crystal  symmetry  functional  direction-averaged linear CTE at room temperature (MLIP) [×10⁻⁶ K⁻¹]  average linear CTE (300–1000 K, MLIP) [×10⁻⁶ K⁻¹]  average Grüneisen parameter at room temperature from a machine-learning potential  αV KT (300 K, ML potential) [MPa/K]  axial thermal expansivity along a at room temperature using a machine-learned force field [×10⁻⁶ K⁻¹]  αb (300 K, MLIP) [×10⁻⁶ K⁻¹]
HfZr4C4  I4/m  a learned potential, quasi-harmonic to first order, on a structure that the potential relaxed and DFT didn't  5.1  6.0  1.32  2.95  5.0  5.0
TiNb2C2  R-3m  a learned potential, quasi-harmonic to first order, on a structure that the potential relaxed and DFT didn't  4.78  5.8  1.36  3.36  4.5  4.5